Computed values

Task: estimate the r2SCAN+rVV10 result for Ca3Cd2As4 [C2/m].
Answer: magnetic moment 0.00 μB per atom

Q: What does r2SCAN+rVV10 give for Cd4ZnBe3S8 [Pc]?
A: The magnetic moment is 0.00 μB per atom.

Task: estimate the r2SCANh result for BeTiN2 [Pna2_1].
Answer: magnetic moment 0.00 μB per atom

Task: estimate the r2SCAN+rVV10 result for BiIF2 [P-3m1].
Answer: magnetic moment 0.00 μB per atom

Q: What does r2SCAN+rVV10 give for V7Te10 [C2/m] (remark: the magnetic order is undecided)?
A: The magnetic moment is 0.89 μB per atom.

Task: estimate the r2SCAN+U result for Fe3(BO3)2 [Pnnm].
Answer: magnetic moment 0.00 μB per atom

Task: estimate the rev-vdW-DF2 result for BaSnF6 [R-3].
Answer: magnetic moment 0.00 μB per atom

Task: estimate the HSE06 result for Gd7TiV7SiO32 [Fmm2] (remark: the magnetic order is undecided).
Answer: magnetic moment 0.15 μB per atom